First-principles data

Compound  Space group  System  Functional  WF [eV]
B33 ZrNi(1 1 1) slab  Cmcm, orthorhombic  no spin  r2SCAN  3.85